Computed values

formula	space group	method	result
SrCaAuBi	F4̄3m	r2SCAN+rVV10	per-axis rms displacement of Sr atoms from equilibrium at 298 K 0.117 angstrom; per-axis rms displacement of Ca atoms from equilibrium at 298 K 0.124 angstrom; per-axis rms displacement of Au atoms from equilibrium at 298 K 0.199 angstrom; per-axis rms displacement of Bi atoms from equilibrium at 298 K 0.114 angstrom
MgPd2F8	C2/m	r²SCAN	upper limit of the phonon spectrum 654 cm-1; highest long-wavelength LO phonon frequency ω_LO 654 cm-1